Simulation summary

r²SCAN gives MgZnO2 (Pmc21) with W on 6.25% of the Mg sites (1.3×10²¹ cm⁻³) (ordered alloy, periodic array of neutral dopants, at the undoped r2SCAN lattice, second-lowest competing form, site symmetry m) (remark: not checked against measurements) an energy relative to the preferred form with site symmetry m of 0.12 eV, a mean nearest-neighbour distance of tungsten of 2.036 angstrom, a distance from W to its closest neighboring atom of 1.854 angstrom, a longest bond distance from W to its first coordination shell of 2.105 angstrom, a magnitude of the W off-centring from the lattice site of 0.52 angstrom and a supercell magnetic moment per dopant atom of 2.01 μB.

r²SCAN gives MgZnO2:Zr (space group Pmc2₁) with Zr substituting 12.5% of Mg, [Zr_Mg] = 2.6×10²¹ cm⁻³ (ordered alloy, periodic array of neutral dopants, at the undoped r2SCAN lattice, a competing form, site symmetry m) (remark: not checked against measurements) an energy relative to the preferred form with site symmetry m of 0.27 eV, a mean nearest-neighbour distance of zirconium of 1.984 angstrom, a distance from Zr to its closest neighboring atom of 1.982 angstrom, a longest bond distance from Zr to its first coordination shell of 1.987 angstrom and a magnitude of the Zr off-centring from the lattice site of 0.14 angstrom.